DFT results

Within PBEsol on r²SCAN geometries, one impact of a neutral 75 eV Ar atom on clean (100) surface of silicon with buckled dimers in a p(2×2) arrangement (incident perpendicular to a 0 K slab, targeted 0.1 Å from the uppermost Si atom, undeflected path passing 0.10 Å from a top Si atom and 1.82 Å from one 1.4 Å below the top) (remark: not checked against measurements; one trajectory, not a mean) is found to have a post-impact energy of the relaxed slab and all species leaving it, kinetic energy excluded, with respect to the original slab and the isolated projectile of 6.16 eV.